Task: estimate the DFT-HSE06 result for Pb₇Bi₂ (P3̄1m) (biaxial ε_∥ = -1.6%, (0001) plane).
Answer: calculated E_gap 0.00 eV

Task: estimate the WC result for LaLuTa₂N₄O₂ (Fmm2).
Answer: calculated E_gap 1.03 eV

Task: estimate the HSEsol result for CsRb2BiO4 (I-42m).
Answer: calculated E_gap 3.48 eV

Q: What does DSH give for carbon ditelluride (Pbcn) (under 1 GPa pressure)?
A: The calculated E_gap is 1.10 eV.